Calculated properties

## (0001) face of wurtzite-structure ZnO after hydroxylation, carrying 5.6 OH bridges per nm², adsorbed product of the step O-H* + ZnEt2 → O-ZnEt* + C2H6, coverage 0.92 per nm²
r2SCAN on r2SCAN+rVV10 geometries results
remark: the slab has an unscreened polarization field; the product may have lower forms
adsorption-induced vacuum level shift ΔE_vac (relative to the surface without adsorbate): 0.77 eV

## gas-phase reaction [ScPh3]2 → 2 ScPh3
a collision-limit estimate on ωB97M(2)//PBE0-D3(BJ) results
remark: not checked against measurements
log10 k_∞ (s⁻¹), upper bound, 200 °C: -12.6
log10 k_∞ (s⁻¹), upper bound, 300 °C: -6.8
log10 k_∞ (s⁻¹), upper bound, 400 °C: -2.7

## polar Pca2₁ orthorhombic HfO2, (011) film at -1% biaxial strain, single domain, axis 1 the long one and 3 along the polarization as counted from fluorite
GGA-PBEsol results
remark: not checked against measurements
e33: -1.32 C m⁻²
e31: -1.20 C m⁻²
e32: -1.30 C m⁻²
e15: -0.12 C m⁻²
e24: 0.75 C m⁻²

## the reaction cyclo[CH(SiI)CHCHCHCH]* → (Cp)* + SiI* on Si-terminated NiSi2(111)
RPBE//rev-vdW-DF2 results
remark: not checked against measurements
ΔE of reaction with adsorbates at infinite separation: 0.07 eV